Computed values

Q: What does GGA-PBEsol give for tetragonal ordered HgS<sub>0.75</sub>Te<sub>0.25</sub> (I-42m) (+2.4% biaxial strain in the (001) plane)?
A: The mean atomic volume is 27.9 A^3/atom.

Task: estimate the revPBE result for monoclinic Mn<sub>4</sub>FeNiB<sub>4</sub> (C2/m) (on the lattice of W4FeNiB4).
Answer: net magnetization 1.28 Bohr magnetons per atom

Q: What does LAK give for cubic perovskite cadmium zirconate?
A: The mean atomic volume is 14.1 A^3/atom.

Q: What does GGA-PBEsol give for orthorhombic AuNiIn<sub>8</sub> (C222) (remark: without LO-TO splitting)?
A: The highest Γ-point phonon frequency is 188 cm^-1.

Task: estimate the GGA-PBE result for monoclinic Cd<sub>4</sub>HfSnO<sub>8</sub> (P2/m).
Answer: electron effective mass 0.18 m₀

Q: What does GGA-PBEsol give for hexagonal NbSiC<sub>2</sub> (P6<sub>3</sub>mc)?
A: The crystallographic density D<sub>x</sub> is 4.944 g cm⁻³, the average nearest-neighbor distance ⟨d<sub>NN</sub>⟩ is 1.955 Å, the unit-cell edge length a is 3.203 Å, the c lattice constant is 10.96 Å and the mean Nb-site bond distance (CN = 4) is 2.071 Å.

Task: estimate the GGA-PBE result for rhombohedral Ca<sub>3</sub>ZnO<sub>4</sub> (R-3m).
Answer: direction-averaged hole mass m<sub>h</sub> (harmonic mean) 0.962 m₀, isotropic shear modulus μ (Hill approximation) 38.71 GPa, Young's modulus E in the Hill approximation 104.5 GPa, energy difference ΔE with respect to the Imm2 phase -49.16 meV per atom and Poisson's ratio ν<sub>H</sub> in the Hill approximation 0.350

Task: estimate the DFT-LDA result for orthorhombic TiVO<sub>4</sub> (Pmn2<sub>1</sub>) (+2.25% shear strain between [001] and [100]).
Answer: computed energy band gap 0.00 eV